First-principles data

Crystal	Symmetry	System	Functional	Remark	Result
amorphous In-Ga-Zn oxide (In:Ga:Zn = 3:2:1)	-	In atom (with a share of the trapped electrons; neighbours O at 2.15, 2.23, 2.23 and 2.33 Å; nearest metal Zn at 2.97 Å; 1.74 Å from the defect) at an O vacancy (charge 0; the missing O was bonded to 1 In, 1 Ga and 2 Zn; nearest metals In at 1.7 Å, Zn at 1.9 Å, Zn at 2.2 Å, Ga at 2.6 Å and In at 3.6 Å)	r2SCAN	a learned potential made the glass; includes a lasting rearrangement of the glass	gain of s electrons in the atom's sphere (relative to the same atom without the defect) 0.16
heterobilayer of ZrSSe over SnS2, stacked AbC BaC, with atomic planes Se, Zr, S from the bottom up in the upper layer	-	site order bottom to top, uppercase = anion, coherently strained layers	rev-vdW-DF2	not checked against measurements	valence band maximum relative to the vacuum above -5.979 eV; conduction band minimum relative to the vacuum above -5.516 eV
CH2CH2I on I-precovered Mo(110) (5.3 I/nm²)	-	slab area 1.12 × 10⁻¹⁴ cm² per cell	optB88-vdW//rev-vdW-DF2	the same calculation in rev-vdW-DF2 missed its lab check on clean surfaces; the layer rearranges into a higher form than its reference, and a lower one may exist	formation energy (against CH4(g), HI(g) and H2(g)) 1.46 eV
bare W(110)	-	C atom (in CO; bonded to O, and to 3 W of the surface) of the adsorbed product of the step Ni(CO)4 → Ni(CO)3* + CO*, coverage 0.88 per nm²	r2SCAN ΔSCF on r2SCAN+rVV10 geometries	not checked against measurements; the product may have lower forms	core-level C 1s binding-energy shift (relative to C bonded to O and Ni in gaseous Ni(CO)4, after adding the adsorbate-free surface's work function) -4.29 eV; initial-state part of the C 1s shift (relative to C bonded to O and Ni in gaseous Ni(CO)4, after adding the adsorbate-free surface's work function) -0.43 eV; final-state (screening) part of the C 1s shift (relative to C bonded to O and Ni in gaseous Ni(CO)4, after adding the adsorbate-free surface's work function) -3.86 eV
sapphire (aluminum oxide)	-	Ni at an interstitial site, overall spin moment 1 μB when the defect charge is +1, 0 μB when it is 0	DD-r2SCAN + one-dimensional multiphonon theory with HSE06 coupling	one vibration describes it poorly; the carrier changes its orbital on the way; from an extrapolated curve; near or past the s-wave limit, so it only shows fast capture; such values missed their lab check badly, and real capture can be far faster	direct multiphonon capture cross-section at 300 K (electron capture at charge +1) 3.7e-12 cm²
gaseous SbCl2(NiPr2)	-	name: dichloro(diisopropylamido)antimony	ωB97M-V//ωB97X-D3(BJ)	-	N 2p share of the orbital emptied by vertical ionization 70 %; C 2p share of the orbital emptied by vertical ionization 15 %; Cl 3p share of the orbital emptied by vertical ionization 6 %; root-mean-square radius of the orbital emptied by vertical ionization 1.7 Å
amorphous In-Zn-O with In:Zn = 1:3	-	Zn atom (bonded to 4 O; 3.05 Å from the defect) at interstitial H (charge +1; as a hydroxyl; nearest metals Zn at 2.4 Å, Zn at 2.4 Å, Zn at 2.6 Å, Zn at 2.6 Å and In at 2.6 Å)	LAK on r2SCAN geometries	such values missed their lab check; a learned potential made the glass; the sign means little, as η is near 1	quadrupole coupling C_Q of ⁶⁷Zn 12.6 MHz
amorphous mixed oxide of indium, gallium and zinc in the atomic proportions 3:1:1	-	O atom (bonded to 1 In and 2 Ga; 3.79 Å from the defect) at interstitial H (charge +1; as a hydroxyl; nearest metals Zn at 2.3 Å, Zn at 2.5 Å, In at 2.6 Å, In at 2.8 Å and In at 2.8 Å)	r2SCAN	such values missed their lab check; a learned potential made the glass; includes a lasting rearrangement of the glass	quadrupole coupling C_Q of ¹⁷O 5.45 MHz; field-gradient asymmetry η 0.82
zircon-type hafnium orthosilicate	-	Al incorporated on the Si sublattice paired with B incorporated on the Si sublattice, lowest-energy configuration for each charge state	r2SCAN	not checked against measurements	relaxation volume (charge 0) 3.1 Å³; slope of the formation energy with tensile biaxial strain in the (001) plane (charge 0) -1 meV/%; slope of the formation energy with tensile strain under uniaxial stress along [100] (charge 0, minimum over orientations) -56 meV/%; slope of the formation energy with tensile strain under uniaxial stress along [100] (charge 0, maximum over orientations) 56 meV/%
hydrogen interstitial in a-SnO2	-	charge -1, hydroxyl O bonded to Sn at 1.98 and 2.15 Å, next O at 1.42 Å from H	r2SCAN	a learned potential made the glass; this method's wavenumbers just missed their lab check	harmonic O-H stretch wavenumber 2185 cm-1; O-H bond length 1.049 Å; Bader charge of H 0.65 e
hexagonal tantalum mononitride	#187	unsupported (11-20) film with a thickness of 2.94 nm, made, number of atomic layers N = 20	r2SCAN	not checked against measurements; magnetic here, unlike the bulk, perhaps spuriously	excess energy over the bulk crystal (0 K) 0.154 eV/atom; excess energy per nominal surface area (0 K) 3.37 J/m²
adsorbate-free Ta(110) surface	-	ordered monolayer of the phosphonic acid C11H25O4P (R-PO(OH)2 → RPO3H* + ½ H2, R = 11-hydroxyundecyl), packing density 5.21 molecules/nm², 2 per supercell	BEEF-vdW on rev-vdW-DF2 geometries	this kind of calculation missed its lab check; such changes were mostly too negative	change in work function on coating -1.80 eV